compound	system	theory	remark	result
freestanding (111)-oriented HfO2 thin film 5 cation layers thick, cut from the ferroelectric orthorhombic Pca2_1 phase	P ∥ c, 2 × (O → 2 F) per face, 45 Å² cell	r2SCAN on r2SCAN+rVV10 geometries	not checked against measurements; it may have no barrier to the lower form; only metastable	vacuum level at the polarization's positive face minus that at its negative face -1.66 eV
vapor-phase elimination of atomic H from SiHCl2Br to give SiCl2Br	-	B2GP-PLYP-D3(BJ)//ωB97X-D3(BJ)	not checked against measurements	bond dissociation energy at 0 K 3.74 eV